formula  case  method  remark  result
AlH3(N(CH3)3) adsorbed on Al-terminated γ-TiAl(110) precovered with 17.5 F per nm²  1.37 nm² cell  rev-vdW-DF2  the surface itself rearranges; an adsorbed state may be short-lived; it may split as it lands; the layer has a lower arrangement that the search missed; the search may have missed a lower arrangement of the layer; may include a further rebuilding of the surface  shortest bond from adsorbate Al to surface Al 3.17 Å; smallest bond length between H of the adsorbate and Al of the surface 1.89 Å; intra-adsorbate Al–N bond length 2.04 Å; longest C–N bond in the adsorbed species 1.49 Å; longest Al–H bond in the adsorbed species 1.68 Å
AlH2(CH2CHCH2)* on Al-terminated Ni2Al3(10-11)  -  rev-vdW-DF2  -  shortest bond from adsorbate Al to surface Al 2.64 Å; smallest bond length between Al of the adsorbate and Ni of the surface 2.69 Å; smallest bond length between C of the adsorbate and Al of the surface 2.06 Å; smallest bond length between H of the adsorbate and Al of the surface 1.73 Å; length of the longest C-C bond within the adsorbed species 1.55 Å; intra-adsorbate Al–C bond length 1.98 Å
Al(CH3CH(CH2)CH3)3 adsorbed on Al-terminated RuAl(100) precovered with 1.9 CH3CH(CH2)CH3 per nm²  1.61 nm² cell  rev-vdW-DF2  -  shortest bond from adsorbate Al to surface Al 2.61 Å; smallest bond length between Al of the adsorbate and Ru of the surface 2.71 Å; smallest bond length between C of the adsorbate and Al of the surface 2.19 Å; longest Al–C bond in the adsorbed species 2.29 Å; length of the longest C-C bond within the adsorbed species 1.55 Å